formula & system & method & remark & result \\
\hline
a free-standing (001) film of 6 cation layers cut from polar orthorhombic (Pca21) HfO2 & polar axis c, with 3 H2O taken up on each face per 26 Å² cell, faces named by its polarization as cut & r²SCAN on r²SCAN+rVV10 geometries & not checked against measurements; the film left that phase as it relaxed, and what it became depends on the search & surface excess energy per unit area relative to the parent crystal and gaseous H$_2$O at 0 K, averaged over both sides -0.540 J/m²; energy measured from the monoclinic (P21/c) bulk and a reservoir of free H$_2$O at 0 K -85.4 meV per cation \\
a free-standing (0001) film of 6 cation layers cut from wurtzite (P63mc) ZnO & 2×2 cell, with 1 × (OH⁻ added on the positive face and H⁺ added on the negative face) per 36 Å² cell & r²SCAN on r²SCAN+rVV10 geometries & not checked against measurements; unsure, as the film's gap is nearly or fully closed in r2SCAN+rVV10; includes the effect of the field from its faces' net charge & surface excess energy per unit area relative to the parent crystal and gaseous H$_2$O at 0 K, averaged over both sides 1.052 J/m²; energy above the bulk hexagonal wurtzite phase (P63mc) plus free H$_2$O at 0 K 197.8 meV per cation \\
vacuum-separated Hf$_{0.5}$Zr$_{0.5}$O$_2$ (101) slab containing 8 cation planes and constructed from the non-centrosymmetric orthorhombic structure (space group Pca2_1) & alternating hafnium and zirconium planes, polar along c, oxygen atoms added in peroxide form, 1 for every 37 Å² of each face & one-shot HSE06 on r²SCAN+rVV10 orbitals and geometries & not checked against measurements; includes the effect of the field from its faces' net charge; it may have no barrier to the lower form; only metastable & surface excess energy per unit area relative to the parent crystal and gaseous O$_2$ at 0 K, averaged over both sides 1.728 J/m²; energy measured from the monoclinic (P21/c) bulk and a reservoir of free O$_2$ at 0 K 562.2 meV per cation \\
vacuum-separated ZrO$_2$ (101) slab containing 8 cation planes and constructed from the non-centrosymmetric orthorhombic structure (space group Pca2_1) & polar axis ∥ c, 3 O removed and 3 NH put in instead at each surface of a 37 Å² cell & PBEsol on r²SCAN+rVV10 geometries & not checked against measurements; includes the effect of the field from its faces' net charge; it may have no barrier to the lower form; only metastable & slab excess energy over the bulk crystal and isolated NH$_3$ and H$_2$O at 0 K, divided by the combined area of both faces 2.928 J/m²; E$_{rel}$ w.r.t. bulk monoclinic P21/c, NH$_3$(g) and H$_2$O(g) at 0 K 899.4 meV per cation \\